First-principles data

According to rVV10, Hf2TiSe3Te3 in P3m1 has an average volume per atom of 27.5 Å³/atom. At the MACE-MPA-0 (machine-learned potential) level, monoclinic PbBe3TeSSe2 in Cm shows an E_f of -0.43 eV atom⁻¹. At the PBEsol level, trigonal BaMnWO6 in P312 (uniaxial [11-20] strain of -2%) shows an average volume per atom of 14.1 Å³/atom. At the HSE06 level, cubic NaAg3ZrTe4 in P-43m shows an elastic tensor component C44 of 5.80 GPa, a Poisson's ratio (Voigt–Reuss–Hill average) of 0.368, a longitudinal sound velocity vl (polycrystalline) of 2.635 km s⁻¹, a shear sound speed (polycrystalline) of 1.203 km s⁻¹ and a ΘD (elastic) of 125.6 K. At the LDA level, Cu3Au-type NiPt3 (remark: without LO-TO splitting) shows an ω_max(Γ) of 218 cm^-1. According to PBEsol, cubic HfTiRu2 in Fm-3m (under biaxial strain of +1.2% in the (001) plane) (remark: without LO-TO splitting) has an ω_max(Γ) of 238 cm^-1. At the TPSS level, AgHg2InSe4 in Cm (remark: doubtful: it includes the strain energy of another functional's geometry) shows an E_f of -0.26 eV atom⁻¹. According to B3PW91, cubic AgInC4N4 in P-43m (6 GPa) has a calculated direct gap Eg,dir of 5.937 eV.